Q: What does HSE06 hybrid DFT give for the HgZnS$_{2}$(010) surface [Pmc2$_{1}$] (13.8 Å thick film)?
A: The ionization potential (IP) is 6.29 eV.

Q: What does mBEEF give for CeRh2Sn2 [P4/nmm]?
A: The net magnetic moment μ is 0.22 Bohr magnetons per atom.